compound & case & method & remark & ΔE$_{B}$(Zn 2p) with respect to the pristine-film Zn average [eV] \\
\hline
a-InGaZnO$_{4}$ (low density, 4.75 g/cc) & Zn atom (neighbours O at 1.88, 1.97 and 1.98 Å; H at 1.74 Å; nearest metal In at 2.99 Å; 1.74 Å from the defect) at an O vacancy holding one H (charge +1; as H on metal; the missing O was bonded to 1 In, 1 Ga and 1 Zn; nearest metals In at 2.0 Å, Zn at 2.0 Å, Ga at 3.4 Å, In at 3.6 Å and Zn at 4.1 Å) & HSE06 ΔSCF on r²SCAN geometries & not checked against measurements; a learned potential made the glass; without the cell's charged background, about 0.2 eV higher per unit of positive charge & 0.24 \\